We ran ωB97M-V/SMD//B3LYP-D4 with no outer waters on [Co(C2H3N3)(H2O)5]²⁺(aq) (octahedral, quartet, ligand bound by 1 ring N, protonated at ring N; ligand, in any protonation state: 1,2,4-triazole) and found that its Wiberg bond index between Co and the ring N of the ligand is 0.22, its smallest WBI between Co and a coordinated water molecule is 0.15 and its max. WBI(Co–OH2) is 0.16. We ran ωB97M-V/SMD//B3LYP-D4 with no outer waters on aqueous [Co(C3H4N2)(H2O)5]²⁺ (octahedral, quartet, ligand bound by 1 ring N, protonated at ring N; ligand, in any protonation state: imidazole) and found that its Wiberg bond index between Co and the ring N of the ligand is 0.24 and its WBI(Co–OH₂) is 0.15. We ran ωB97M-V/SMD//B3LYP-D4 with no outer waters on [Co(C3H4N2)(OH)(H2O)4]²⁺(aq) (octahedral, singlet, ligand bound by 1 ring N, protonated at ring N; ligand, in any protonation state: pyrazole) and found that its Wiberg bond index between Co and the ring N of the ligand is 0.45, its Co-OH bond order (Wiberg) is 0.59, its smallest WBI between Co and a coordinated water molecule is 0.24 and its max. WBI(Co–OH2) is 0.34. We ran ωB97M-V/SMD//B3LYP-D4 with no outer waters on [Co(C2H2N3)(H2O)5]⁺ in aqueous solution (octahedral, quartet, ligand bound by 1 ring N; ligand, in any protonation state: 1,2,4-triazole) and found that its Wiberg bond index between Co and the ring N of the ligand is 0.26, its smallest WBI between Co and a coordinated water molecule is 0.14 and its max. WBI(Co–OH2) is 0.15.